A (001)-oriented surface of HfSeTe in F-43m, no. 216 (10.9 Å thick) was studied in DFT-LDA (remark: doubtful: the gap is so narrow that the bands may be crossed or inverted), where its computed smallest direct gap equals 0.023 eV.
Within PET-MAD-S 1.6 (machine-learned potential), Cd2Sn2P3Sb in C2, no. 5 is found to have a shear modulus (Hill average) of 24.77 GPa, a Young's modulus (Hill average) of 64.64 GPa, a Poisson's ratio (Hill average) of 0.305, a longitudinal speed of sound in a polycrystal of 4.160 km/s, a transverse speed of sound in a polycrystal of 2.205 km/s and an elastic Debye temperature of 242.8 K.